Computed values

Compound  Symmetry  Case  Theory  Remark  Result
Ca2AsI(11-20) surface  No. 166  8.7 Å thick layer  r2SCAN+rVV10  -  surface energy 0.8 J/m2
In4PtSr(1 1 0) surface  No. 63  13.2 Å thick layer  r2SCAN+SOC  -  work function 3.5 eV
MnTa2(0 0 1) surface  No. 139  19.3 Å thick layer  r2SCAN+rVV10  -  density of states within about 0.2 eV of the Fermi level 0.573 states/eV per atom
HfZr2N  Immm  (010) surface, 4.4 Å film  hybrid DFT (HSE06)  doubtful: it includes the strain energy of another functional's geometry  surface energy 1.7 J/m2
CdNi4Dy  No. 216  -  DFT (PBEsol)  not the ground state  lattice constant a 6.906 Å
Ga4Cu16ScGd3  No. 215  -  PET-OMat-S (machine-learned potential)  -  volume 15 Å³/atom
Cu2Ir3(0001) surface  No. 166  10.7 Å thick layer  HSE12s  -  theoretical band gap 0.0 eV
RhInBi  F-43m  Ir substituting for Rh, 1 in 8  PET-OMat-S (machine-learned potential)  -  substitution energy 0.5 eV
PtMgLiSb(1 1 0) surface  No. 216  6.9 Å thick layer  r2SCAN+rVV10  -  density of states within about 0.2 eV of the Fermi level 0.235 states/eV per atom
In3Pt2Ca3(10-10) surface  No. 189  6.4 Å thick layer  PET-OMat-S (machine-learned potential)  -  surface energy 0.7 J/m2
Ga2SeTe2(0 1 0) surface  No. 9  10.5 Å thick layer  hybrid DFT (HSE06)  -  mean distance to the nearest neighbour 2.465 Å; distance between the film's outermost nuclei 8.151 Å; shortest distance between two atoms 2.231 Å
FeRhCa3O6  No. 167  -  hybrid DFT (HSE06)  -  theoretical widest gap near the Fermi level 2.576 eV; theoretical gap between filled and empty levels 2.576 eV; largest spin moment on one atom 4.102 μB
GaRh3Sc2(10-10) surface  No. 164  11.4 Å thick layer  r2SCAN+SOC  -  work function 3.8 eV
Ti2Co3Al  Cmmm  (100) surface, 6.2 Å film  PBEsol+DMFT  -  theoretical band gap 0.0 eV
ordered Ta2W0.5Mo0.5(1 1 0) surface  No. 123  9.1 Å thick layer  N12  doubtful: it includes the strain energy of another functional's geometry  surface energy 2.9 J/m2
SnInBr3(10-10) surface  No. 148  4.5 Å thick layer  hybrid DFT (HSE06)  -  electron affinity 2.6 eV
ZnPdSr2  No. 160  neutral antisite palladium on the zinc sublattice, simulation box of 28 atoms  DFT (PBEsol)  -  density of states within about 0.4 eV of the Fermi level 0.617 states/eV per atom
MoTi2Ge2(1 0 1) surface  No. 127  12.3 Å thick layer  DFT (r2SCAN)  -  surface energy 2.2 J/m2
RuLaBa2O6  No. 2  germanium atom occupying an oxygen lattice site (site 2 of 3), substituted fraction x = 1/18  DFT (PBEsol)  not the ground state  theoretical gap between filled and empty levels 0.000 eV
TaMo15  Pm-3m  neutral Mo vacancy (site 1 of 4), 32-atom cell, Ta-rich  r2SCAN+SOC  -  defect formation energy 3.6 eV
Zr2PS2  No. 166  -  rVV10  -  elastic constant C33 61.84 GPa; elastic constant C44 14.53 GPa; Poisson's ratio (Hill average) 0.265
HfMn6Sn6  P6/mmm  (10-11) surface, 4.1 Å film  PET-OMat-S (machine-learned potential)  -  surface energy 1.0 J/m2
L21 InAu2Th(1 1 0) surface  -  7.5 Å thick layer  DFT (r2SCAN)  -  mean distance to the nearest neighbour 3.042 Å; distance between the film's outermost nuclei 5.133 Å; shortest distance between two atoms 2.985 Å
Ga5BAs6  No. 1  sulfur atom occupying an arsenic lattice site (site 5 of 6), substituted fraction x = 1/24  DFT (r2SCAN)  -  lattice constant a 3.954 Å; lattice constant b 6.778 Å; lattice constant c 10.28 Å; mean distance from the doped site to its 4 nearest neighbours 2.556 Å; change in volume per atom 0.731 %